Calculated properties

Formula  Symmetry  System  Functional  Remark  Result
reaction NiCp(NO)* → Ni(cyclo[CCHCHCHCH])(NO)* + H* on Si-terminated NiSi2(111) precovered with 5.2 I per nm²  -  lateral cell area: 1.15 nm²  r²SCAN+rVV10//rev-vdW-DF2  the same calculation in rev-vdW-DF2 missed its lab check on clean surfaces' barriers  energy of the transition state relative to the gas-phase reactant 0.42 eV
theta-Al2O3  -  silicon on the aluminum site paired with hydrogen at an interstitial site, charge 0, C1 symmetry, local vibrational mode: the 2nd highest of 3  r2SCAN  -  harmonic wavenumber 1751 cm-1; harmonic wavenumber (D in place of the defect's H) 1260 cm-1
hydroxylated monoclinic HfO2(-111), with 2.3 terminal OH, 2.3 bridging OH and 2.3 H2O per nm²  -  Cl atom (bonded to Si, and to Hf of the surface; accepting an H bond from O) of intact adsorbed SiMe3Cl, coverage 0.76 per nm²  HSE06 ΔSCF on r²SCAN+rVV10 geometries  its lab check passed, but had no case like this  core-level Cl 2p3/2 binding energy (from the vacuum level of the adsorbate-free surface, calibrated to one measured line) 204.98 eV
MgAl2O4 spinel  Fd-3m  potassium on the magnesium site, chemical potentials referenced to the elemental phases  HSE06  not checked against measurements  formation energy with Fermi level at valence band top (charge -1) 9.41 eV
amorphous InGaO_x (In/Ga = 2/1)  -  O atom (bonded to 2 In and 2 Ga; 3.28 Å from the defect) at interstitial H (charge +1; as a hydroxyl; nearest metals In at 2.6 Å, In at 2.6 Å, In at 2.8 Å, Ga at 2.8 Å and Ga at 3.0 Å)  LAK on r²SCAN geometries  such values missed their lab check; a learned potential made the glass  quadrupole coupling C_Q of ¹⁷O 1.38 MHz
heavily hafnium-doped GaN (P63mc, 2.78% of the gallium replaced, 1.2×10²¹ dopant atoms/cm³)  -  neutral dopants on a regular lattice, r2SCAN cell of the dopant-free crystal, SOC off  HSE06 on r²SCAN geometries  not checked against measurements  band velocity relative to the undoped band's (corrected for the array's band folding, at the Fermi surface) 1.01; spectral weight kept by the unfolded band (at the Fermi surface) 97 %; share of the band on Hf (at the Fermi surface) 1.4 %; share of the band on the replaced atom before doping (at the Fermi surface) 1.0 %
Nb_n (n = 5) on bare rutile-phase TiO2(110)  -  without surface reaction  PBEsol  the same calculation in r2SCAN+rVV10 missed its lab check; rests on an intact structure that is metastable against reacting with the surface; depends on the slab's thickness  energy of the heaped or upright form less the flat-lying form -0.99 eV
MgO  Fm-3m  Ti on Mg's site next to a vacancy of Mg, charge -1, spin 1/2, about Cs symmetry, nucleus: Ti with 6 O at 1.95 to 2.17 Å, part of the defect and with the most spin  HSE06  transition-metal guests' couplings missed their lab check; much of the isotropic part may be the PAW potential's error; the orbital term is left out, and may be large  isotropic ⁴⁷Ti hyperfine coupling a 44.3 MHz